DFT results

crystal & system & method & remark & average bond distance in metal layer 1 counting from the positively polarised surface [Å] & average bond distance in metal layer 2 counting from the positively polarised surface [Å] & average bond distance in metal layer 3 counting from the positively polarised surface [Å] & average bond distance in metal layer 4 counting from the positively polarised surface [Å] & average bond distance in metal layer 5 counting from the positively polarised surface [Å] & average bond distance in metal layer 6 counting from the positively polarised surface [Å] \\
\hline
polar o-phase (Pca21) ZrO$_{2}$ (001) film with 6 layers of metal ions and vacuum on both sides & polar along c, 1 O removed from each face per 27 Å² cell and 2 Cl added per O removed, polarity labels refer to the as-cut slab & r2SCAN+rVV10 & not checked against measurements; the film left that phase as it relaxed, and what it became depends on the search & 2.221 & 2.145 & 2.147 & 2.147 & 2.145 & 2.221 \\